Calculated properties

Formula; Space group; Case; Functional; Remark; Result
yttrium boride (YB); Cmcm; (100)-oriented surface, 5.3 Å thick; HISS; -; near-Fermi-level density of states (DOS, window half-width ≈ 0.2 eV) 0.394 states/eV per atom
hafnium niobium nitride (HfNb2N); P4/nmm; (100)-oriented surface, 4.9 Å thick; HSE; -; near-Fermi-level density of states (DOS, window half-width ≈ 0.2 eV) 0.548 states/eV per atom
SrCuPtGe2; I-4m2; (100) surface, 10.7 Å film; r²SCAN+SOC; doubtful; near-Fermi-level density of states (DOS, window half-width ≈ 0.2 eV) 0.455 states/eV per atom
Au-Zn-Al compound Au2ZnAl2; Pmmn; (010)-oriented surface, 4.3 Å thick; r²SCAN; -; near-Fermi-level density of states (DOS, window half-width ≈ 0.2 eV) 0.364 states/eV per atom
Co-Pt-Ni compound CoPt5Ni4; P4/mmm; (110)-oriented surface, 5.7 Å thick; HSE; -; "near-Fermi-level density of states (DOS, window half-width ≈ 0.2 eV) 0.320 states/eV per atom; spin polarization near EF -41.07 %; max. atomic spin moment ms 2.537 Bohr magnetons"
barium iron rhodium arsenide (BaFeRhAs2); I-4m2; (100)-oriented surface, 6.0 Å thick; WC; -; "near-Fermi-level density of states (DOS, window half-width ≈ 0.2 eV) 0.648 states/eV per atom; spin polarization near EF -33.97 %; max. atomic spin moment ms 2.184 Bohr magnetons"
Ba-Ag compound Ba2Ag; -; thin (100)-oriented layer, thickness ≈ 12 Å, Cu substituted for the outermost Ag; r²SCAN; -; near-Fermi-level density of states (DOS, window half-width ≈ 0.2 eV) 0.913 states/eV per atom
nickel sulfide (NiS2); -; thin (100)-oriented layer, thickness ≈ 9 Å, Te substituted for the outermost S; SOGGA; -; near-Fermi-level density of states (DOS, window half-width ≈ 0.2 eV) 0.666 states/eV per atom
V-W compound V8W; I4/mmm; -; r²SCAN; -; near-Fermi-level density of states (DOS, window half-width ≈ 0.2 eV) 1.477 states/eV per atom
Ca-Y-Ru compound CaY2Ru; -; thin (110)-oriented layer, thickness ≈ 10 Å, indices referred to the ordered cell, Ba substituted for the outermost Ca; vdW-DF3-opt1; -; near-Fermi-level density of states (DOS, window half-width ≈ 0.2 eV) 1.069 states/eV per atom
V-Fe-Pt compound V2FePt3; Cmmm; (010)-oriented surface, 5.7 Å thick; HSE; not the ground state; "near-Fermi-level density of states (DOS, window half-width ≈ 0.2 eV) 0.399 states/eV per atom; spin polarization near EF -2.26 %; max. atomic spin moment ms 3.428 Bohr magnetons"
Zr-Ni-Au-Al compound ZrNiAuAl; P-3m1; -; LDA; -; near-Fermi-level density of states (DOS, window half-width ≈ 0.2 eV) 0.499 states/eV per atom
Ni3Se4Te2(010) slab; C2/m; 7.3 Å thick; r²SCAN; -; near-Fermi-level density of states (DOS, window half-width ≈ 0.2 eV) 0.506 states/eV per atom
yttrium zirconium boride (YZrB4); P6/mmm; (11-20)-oriented surface, 9.6 Å thick; SG4; -; near-Fermi-level density of states (DOS, window half-width ≈ 0.2 eV) 0.364 states/eV per atom
chromium manganese iridium silicide (CrMnIrSi); -; thin (110)-oriented layer, thickness ≈ 8 Å, Nb substituted for the outermost Cr; GGA-PBEsol; doubtful; "near-Fermi-level density of states (DOS, window half-width ≈ 0.2 eV) 0.765 states/eV per atom; spin polarization near EF 7.91 %; max. atomic spin moment ms 2.801 Bohr magnetons"
CsCl-type LaTl; Pm-3m; -; OFR2; -; "near-Fermi-level density of states (DOS, window half-width ≈ 0.2 eV) 0.844 states/eV per atom; ⟨vF⟩ 2.991 10⁵ m/s"